Q: What does RPBE + transition-state theory with r²SCAN vibrations give for W5Si3 (pentatungsten trisilicide) [I4/mcm, No. 140] (W-rich by 0.2 at.%) (remark: the same calculation in r2SCAN missed its lab check on diffusion in compounds; leaves out a mechanism that could be faster; a lower path may exist)?
A: The Arrhenius activation energy at 300 °C of the net-transport (not tracer) diffusivity of W (along c) is 3.21 eV, the log10 of the net-transport (not tracer) diffusivity of W in cm²/s at 100 °C (along c) is -44.0, the log10 of the net-transport (not tracer) diffusivity of W in cm²/s at 300 °C (along c) is -28.9 and the log10 of the net-transport (not tracer) diffusivity of W in cm²/s at 400 °C (along c) is -24.7.